Simulation summary

## Tm2S3 (R-3c), at 300 K
r2SCAN results
median free path (heat carriers): 120 nm
median speed (heat carriers): 2.2 km/s
median lifetime (heat carriers): 41 ps

## IrKCs2O6 (Fm-3m)
r2SCAN results
rms displacement along one axis at 0 K (Cs): 0.047 Å
rms displacement along one axis at 0 K (K): 0.055 Å
rms displacement along one axis at 0 K (Ir): 0.031 Å
rms displacement along one axis at 0 K (O): 0.069 Å

## magnesium sulphide (MgS) (F-43m)
r2SCAN results
remark: signs depend on the cell's orientation
second-harmonic coefficient (d14): 1.40 pm/V

## V2ZrSrO8 (P-3m1), valence-band holes
r2SCAN with spin–orbit coupling results
Seebeck coefficient at 300 K (doping 1e+18 per cm³): 634 μV/K
Seebeck coefficient at 300 K (doping 1e+19 per cm³): 436 μV/K
Seebeck coefficient at 300 K (doping 1e+20 per cm³): 238 μV/K
Seebeck coefficient at 300 K (doping 1e+21 per cm³): 79 μV/K

## ZnMnCr4Se8 (F-43m)
r2SCAN and HSE06 results
highest polar longitudinal frequency: 292 cm-1

## RbAuI3 (C2/m), electrons
HSE06 with spin–orbit coupling results
Seebeck coefficient at 300 K (doping 1e+18 per cm³): -469 μV/K
Seebeck coefficient at 300 K (doping 1e+19 per cm³): -271 μV/K
Seebeck coefficient at 300 K (doping 1e+20 per cm³): -83 μV/K
Seebeck coefficient at 300 K (doping 1e+21 per cm³): -21 μV/K

## NbGaBa2O6 (Fm-3m), temperature: 300 K
r2SCAN results
cubic forces at classical thermal displacements percent of harmonic: 14
four phonon percent of heat carrying phonons scattering: 6
tunnelling percent of conductivity: 7

## WCaSr2O6 (Fm-3m), valence-band holes
HSE06 with spin–orbit coupling results
Seebeck coefficient at 900 K (doping 1e+18 per cm³): 848 μV/K
Seebeck coefficient at 900 K (doping 1e+19 per cm³): 650 μV/K
Seebeck coefficient at 900 K (doping 1e+20 per cm³): 451 μV/K
Seebeck coefficient at 900 K (doping 1e+21 per cm³): 253 μV/K